First-principles data

r²SCAN+rVV10 gives the hexagonal barium zirconium selenide(11-20) surface [P6_3/mmc, #194] a surface energy γ of 0.44 J/m2.
PBEsol predicts that the (20-23) surface of Nb4BAs3 [P63/mmc] has a surface energy γ of 2.43 J/m2.